Computed values

r²SCAN run on ZnSiAsP (space group Cc), (20-1) surface, ending in SiAs over ZnP, from the bulk band edges finished: VBM depth below vacuum = 5.42 eV
r²SCAN run on MgAlO(PO₄) (space group P2₁/c, #14), (100) face, Mg termination above O, from the bulk band edges finished: VBM depth below vacuum = 7.51 eV
r²SCAN run on orthorhombic La₂TiO₅ (101) surface, O termination above Ti, from the bulk band edges finished: VBM depth below vacuum = 5.79 eV
r2SCAN+rVV10 run on Cs₂TaCl₆ (110) surface (space group Fm3̄m, #225), 2 Cl termination above Cs₂TaCl₂, from the bulk band edges finished: VBM depth below vacuum = 4.36 eV